First-principles data

Li₃AgPu₂Se₆ (C2/m) by r²SCAN → E_form -1.36 eV/atom
CrPd₄Ag (Pmmm) by r²SCAN → E_form -0.10 eV/atom
RhPtZn (Cm) by r²SCAN → E_form -0.34 eV/atom
Sr₄Pd₂Bi₅ (P2/m) by r2SCAN+rVV10 → E_form -0.77 eV/atom
Rh₂Pt₆Sn (P4₂/mnm) by r²SCAN → E_form -0.17 eV/atom
CaLa₂MgNi (P4/mmm) by r²SCAN → E_form -0.07 eV/atom
Ca2Au4ZnGa3 (P-4m2) by r²SCAN → E_form -0.59 eV/atom
Mo2Mn5SiB2 (P4/mbm) by r²SCAN → E_form -0.19 eV/atom
Ca₂LaZn₂In₂ (R3̄m) by r²SCAN → E_form -0.45 eV/atom
Ca4Au3Zn (Pmm2) by r²SCAN → E_form -0.71 eV/atom
Na₂(NH₃)₃BC₃N₃ (Cmc2₁) by r2SCAN+rVV10 → E_form -0.31 eV/atom
Y₄NiSe₂S (P2/m) by r²SCAN → E_form -1.67 eV/atom
Ag₃SbI₂F₆ (C2/m) by r²SCAN → E_form -1.59 eV/atom
CaYPd (I4mm) by r²SCAN → E_form -0.51 eV/atom
CaCrCoP2 (I-4m2) by r²SCAN → E_form -0.81 eV/atom
ScZr₂Ga₉ (P4/mmm) by r²SCAN → E_form -0.50 eV/atom